DFT results

LDA+U predicts that CdCo₂F₆ (space group P3̄1m, trigonal) has a total magnetic moment per atom of 0.7 μB per atom. PBEsol+DMFT predicts that a manganese substitutional on antimony (Mn_Sb) (site 3 of 3) in delta-Sb₂Te (1/24 substitution) has a long-time d-shell moment in the paramagnet (maximum over sites) of 3.959 μ_B and a max. instantaneous d moment of 4.039 μ_B.